r2SCAN ΔSCF on r2SCAN+rVV10 geometries gives a surface Zn atom (bonded to 3 O, and to F of the adsorbate; 1.6 Å below the adsorbate-free surface's top heavy atom) beside intact adsorbed WF6 on bare amorphous InGaZnO4 (coverage 0.86 per nm²) (remark: its lab check passed, but had no case like this; one small patch, and a learned potential made the glass; partly dissociated, with a bond stretched by over 18%; a bond of the surface opens) a Zn 2p3/2 chemical shift referenced to the substrate's own Zn 2p3/2 line of 0.47 eV, a ΔBE_initial(Zn 2p3/2) vs. substrate peak of 0.05 eV and a Zn 2p3/2 final-state shift vs. the substrate line of 0.42 eV.